Calculated properties

| Crystal | Case | Method | Remark | Log10 of an upper bound on the high-pressure rate constant in s⁻¹ (200 °C) | Log10 of an upper bound on the high-pressure rate constant in s⁻¹ (300 °C) | Log10 of an upper bound on the high-pressure rate constant in s⁻¹ (400 °C) |
|---|---|---|---|---|---|---|
| gas-phase reaction Mg(acac)2(NH3) → Mg(acac)2 + NH3 | acac: acetylacetonato | a collision-limit estimate on r2SCAN-D4//PBE0-D3(BJ) | not checked against measurements | 10.1 | 11.1 | 11.8 |
| gas-phase reaction Ni(MeCp)2 → Ni(MeCp) + MeCp | - | a collision-limit estimate on PBE0-D3(BJ) | not checked against measurements | -17.6 | -11.1 | -6.4 |
| the gas-phase reaction SnMe3(OH) → SnMe2(OH) + Me | - | a collision-limit estimate on PBE0-D3(BJ) | not checked against measurements | -12.4 | -7.1 | -3.3 |
| gas-phase reaction SiMe3(O2CH) → SiMe3 + O2CH | - | a collision-limit estimate on r2SCAN-D4//PBE0-D3(BJ) | not checked against measurements | -32.6 | -23.6 | -17.3 |
| gas-phase reaction AlH2(OSiMe3) → AlH2 + OSiMe3 | - | a collision-limit estimate on PBE0-D3(BJ) | not checked against measurements | -41.3 | -31.0 | -23.7 |
| gas-phase reaction GeMe3(Me-amd) → GeMe3 + Me-amd | Me-amd: N,N'-dimethylacetamidinato | a collision-limit estimate on CCSD(T)//PBE0-D3(BJ) | not checked against measurements; the program warned about an electronic state | -19.1 | -12.2 | -7.4 |
| gas-phase reaction InHMe2 → InHMe + Me | - | a collision-limit estimate on ωB97M(2)//PBE0-D3(BJ) | not checked against measurements | -12.1 | -6.8 | -3.1 |
| gas-phase reaction [Ir(CO)4]2 → 2 Ir(CO)4 | - | a collision-limit estimate on ωB97M(2)//PBE0-D3(BJ) | not checked against measurements; the dimer is a loose pair | -4.8 | -0.4 | 2.6 |
| gas-phase reaction SnH → Sn + H | - | a collision-limit estimate on r2SCAN-D4//PBE0-D3(BJ) | not checked against measurements; spin-orbit coupling is treated only roughly | -11.7 | -7.1 | -3.9 |
| the gas-phase reaction HfCl(OiPr)3 → Hf(OiPr)3 + Cl | - | a collision-limit estimate on ωB97M(2)//PBE0-D3(BJ) | not checked against measurements | -39.8 | -29.8 | -22.7 |
| gas-phase reaction Pd(PF3)2 → Pd(PF3) + PF3 | - | a collision-limit estimate on PBE0-D3(BJ) | not checked against measurements | 3.3 | 5.8 | 7.5 |
| gas-phase reaction Bi(nPr)Cl2 → BiCl2 + nPr | - | a collision-limit estimate on ωB97M(2)//PBE0-D3(BJ) | not checked against measurements | -3.6 | 0.5 | 3.4 |
| gas-phase reaction Si(CH2tBu)(NMe2)3 → Si(NMe2)3 + CH2tBu | - | a collision-limit estimate on CCSD(T)//PBE0-D3(BJ) | not checked against measurements | -18.6 | -11.6 | -6.6 |
| gas-phase reaction HfF3Cl → HfF3 + Cl | - | a collision-limit estimate on ωB97M(2)//PBE0-D3(BJ) | not checked against measurements | -39.3 | -29.6 | -22.8 |
| gas-phase reaction [GaH2(SMe)]2 → 2 GaH2(SMe) | - | a collision-limit estimate on PBE0-D3(BJ) | not checked against measurements | 2.5 | 5.4 | 7.4 |
| gas-phase reaction [CdBr2]2 → 2 CdBr2 | - | a collision-limit estimate on PBE0-D3(BJ) | not checked against measurements | 6.7 | 8.4 | 9.6 |